Simulation summary

## chalcopyrite CuInTe2, (110)-plane biaxial strain: -0.5%
PET-OMAD-S (machine-learned potential) results
lowest Γ-point phonon frequency excluding acoustic modes (imaginary reported as negative): 45.39 cm-1

## Hf3SiC in Pm-3m
MACE-MPA-0 (machine-learned potential) results
lowest Γ-point phonon frequency excluding acoustic modes (imaginary reported as negative): 74.93 cm-1

## ordered In0.75Ga0.25As0.25Sb0.75 in R3m
MACE-MPA-0 (machine-learned potential) results
lowest Γ-point phonon frequency excluding acoustic modes (imaginary reported as negative): 30.88 cm-1

## Cs2YLuS4 in P-3m1
r²SCAN+D3(BJ)-ATM results
lowest Γ-point phonon frequency excluding acoustic modes (imaginary reported as negative): 40.42 cm-1
mean clamped-ion dielectric constant: 4.686
mean long-wavelength refractive index: 2.165
optical birefringence (extraordinary minus ordinary): -0.117

## ordered In0.4Al0.6P in R-3m
MACE-MPA-0 (machine-learned potential) results
lowest Γ-point phonon frequency excluding acoustic modes (imaginary reported as negative): 59.24 cm-1

## AuGaNi2 in Fm-3m
BEEF-vdW results
lowest Γ-point phonon frequency excluding acoustic modes (imaginary reported as negative): 142.3 cm-1

## AlNbO4 in F-43m
PET-OMAD-S (machine-learned potential) results
lowest Γ-point phonon frequency excluding acoustic modes (imaginary reported as negative): 39.18 cm-1

## Nb2RhV in P4/mmm, (001)-plane biaxial strain: +4.5%
PET-OMAD-S (machine-learned potential) results
lowest Γ-point phonon frequency excluding acoustic modes (imaginary reported as negative): 101.7 cm-1

## IrSiTa in F-43m
PET-MAD-S 1.6 (machine-learned potential) results
lowest Γ-point phonon frequency excluding acoustic modes (imaginary reported as negative): 202.8 cm-1
κ_l,avg (300 K): 62.45 W/mK
average κ_L at 300 K (isotopically pure): 62.98 W/mK

## CSi6Sn in Pm, (100)-plane biaxial strain: -1.5%
GGA-PBEsol results
remark: doubtful
lowest Γ-point phonon frequency excluding acoustic modes (imaginary reported as negative): 36.53 cm-1

## AgAl3Si2Zr3 in P-62m
HSE results
lowest Γ-point phonon frequency excluding acoustic modes (imaginary reported as negative): -50.93 cm-1

## B2GaO6Sr in R-3, (0001)-plane biaxial strain: -0.5%
GGA-PBEsol results
lowest Γ-point phonon frequency excluding acoustic modes (imaginary reported as negative): 121.9 cm-1